- Mo2SSe3 [P3m1], neutral interstitial S, 24-atom supercell, referenced to the pure elements: PBE+D3(BJ) defect formation energy 2.58 eV